{"formula": "V5W2Cr", "sg": "I4/mmm", "case": "(100) surface, 8.5 Å film", "xc": "DFT-HSE06", "theoretical band gap [eV]": 0.00}
{"formula": "CdHg2Se2Te", "sg": "Cmc21", "case": "(110) surface, 6.6 Å film", "xc": "DFT-PBEsol", "theoretical band gap [eV]": 1.25}